Simulation summary

PET-MAD-S 1.6 (machine-learned potential) gives NaCl-type tin selenide (remark: doubtful: it includes the strain energy of another functional's geometry) a relative total energy (Pnma phase taken as zero) of 28.17 meV atom⁻¹.

SevenNet-l3i5+D3(BJ) (machine-learned potential) gives orthorhombic calcium fluoride (Pmc2_1) a relative total energy (Pnma phase taken as zero) of 152.6 meV atom⁻¹.

PET-OMat-S (machine-learned potential) predicts that NiGe (P213) has a relative total energy (Pnma phase taken as zero) of 122.1 meV atom⁻¹.

Buckingham (force field) gives rutile titanium dioxide a relative total energy (Pnma phase taken as zero) of -343.8 meV atom⁻¹.